WMo (space group Pmm2), +2.4% uniaxial strain along [010] by EAM (force field) -> strain energy E_s 9.963 meV/atom, uniaxial stress (+ tensile, − compressive) 8.426 GPa
Ni4SiGe3 (space group Pm, No. 6), ε_biax = +1% in the (001) plane by PET-MAD-S 1.6 (machine-learned potential) -> strain energy E_s 1.613 meV/atom, average in-plane normal stress (+ tensile, − compressive) 1.952 GPa
Pt3S2Se4 (space group C2/m, No. 12), ε_biax = -0.8% in the (001) plane by PET-MAD-S 1.6+D3(BJ) (machine-learned potential) (remark: doubtful: it relaxed to a cell whose proportions differ from the given one's by over 8%) -> strain energy E_s 1.250 meV/atom, average in-plane normal stress (+ tensile, − compressive) -1.242 GPa
InGaAl2O6 (space group R3), +1.6% uniaxial strain along [0001], other dimensions held by SevenNet-l3i5 (machine-learned potential) -> strain energy E_s 2.499 meV/atom, uniaxial stress (+ tensile, − compressive) 4.908 GPa
NbNO (space group I4_1md, No. 109), ε_[110] = -1%, uniaxial by GGA-PBE -> strain energy E_s 0.766 meV/atom, uniaxial stress (+ tensile, − compressive) -1.738 GPa
Pb2TeSeO6 (space group Pm), -1% uniaxial strain along [010] by SevenNet-l3i5 (machine-learned potential) -> strain energy E_s 0.242 meV/atom, uniaxial stress (+ tensile, − compressive) -0.444 GPa
NbMoO5 (space group Amm2), +2.4% biaxial strain in the (001) plane by GGA-PBEsol (remark: doubtful) -> strain energy E_s 20.61 meV/atom
Hf4CN3 (space group R-3m), +3% uniaxial strain along [0001], other dimensions held by PET-OMat-S (machine-learned potential) -> strain energy E_s 13.35 meV/atom, uniaxial stress (+ tensile, − compressive) 11.75 GPa